Task: estimate the HSE06 result for Sr2SnGeO6 (R-3).
Answer: computed least direct gap 3.07 eV